Computed values

| crystal | symmetry | case | functional | result |
|---|---|---|---|---|
| MgB4 | Pnma | -1.2% biaxial strain in the (100) plane | HSE06 hybrid DFT | calculated smallest direct gap 1.108 eV; hole mass (harmonic mean over directions) 0.238 m_e; energy relative to the unstrained cell 3.134 meV/atom; mean in-plane stress, positive in tension -4.686 GPa |
| 1:2 ordered perovskite Ba3MgTa2O9 | - | under an applied pressure of 3 GPa | HISS | calculated smallest direct gap 5.915 eV |
| KMgPO4 | P21/c | - | HSE06 hybrid DFT | calculated smallest direct gap 6.548 eV |
| Ca3Mg6BiSb2As3 | P31m | - | TPSS | calculated smallest direct gap 1.079 eV |